| formula | symmetry | system | theory | remark | surface energy [J/m2] | experimental value |
|---|---|---|---|---|---|---|
| Ru4RhNi | P3m1 | (11-20) surface, 6.7 Å film | DFT-PBEsol | - | 3.39 | - |
| Cd3MgS2Se2(11-20) surface | R3m | 8.4 Å slab | DFT (r2SCAN) | - | 0.42 | - |
| rock-salt TaC | Fm-3m | (001) surface, 4.4 Å film | r²SCAN+rVV10 | doubtful: it includes the strain energy of another functional's geometry | 2.12 | TaC (phase not stated): mean surface energy 1.29 J/m² (1373 K) |
| GaPd2Sr2(100) surface | C2/c | 9.8 Å slab | DFT-PBEsol | - | 0.76 | - |
| Fe | R-3m | (0001) surface, 19.3 Å film | AM05 | doubtful: it includes the strain energy of another functional's geometry | 3.32 | Fe (δ, Im-3m): mean surface energy 1.91 J/m² (at melting point, in argon, zero creep) |
| Au2Ag3Zn6 | C2/m | (100) surface, 12.5 Å film | optB86b-vdW | doubtful: it includes the strain energy of another functional's geometry | 0.93 | - |
| AlV4C2P(11-20) surface | P-6m2 | 7.4 Å slab | hybrid DFT (HSE06) | doubtful: it includes the strain energy of another functional's geometry | 2.95 | - |
| AuCuIn | I4/mmm | (001) surface, 13.6 Å film | rMS-RPBEl | doubtful: it includes the strain energy of another functional's geometry | 0.65 | - |
| BiNiO4(110) surface | I41md | 9.5 Å slab | MACE-MPA-0 (machine-learned potential) | - | 0.53 | - |
| Pd4Au5 | Immm | (001) surface, 11.9 Å film | EAM (force field) | - | 1.35 | - |
| AgY5(101) surface | P4/mmm | 13.6 Å slab | r²SCAN+rVV10 | doubtful: it includes the strain energy of another functional's geometry | 1.28 | - |
| CoSc5(100) surface | C2/m | 5.1 Å slab | hybrid DFT (HSE06) | doubtful: it includes the strain energy of another functional's geometry | 1.18 | - |
| In2Ga2AlN5 | C2 | (100) surface, 7.4 Å film | DFT (r2SCAN) | - | 2.55 | - |
| BaHAt(100) surface | P4/nmm | 9.4 Å slab | r²SCAN+SOC | doubtful: it includes the strain energy of another functional's geometry | 0.37 | - |
| Sn4CuNi2(10-11) surface | R-3m | 7.1 Å slab | PET-MAD-S 1.6 (machine-learned potential) | - | 0.92 | - |
| CaAl2Si2-type Mg2BaAs2(11-20) surface | - | 6.7 Å slab | PET-OMat-S (machine-learned potential) | - | 0.63 | - |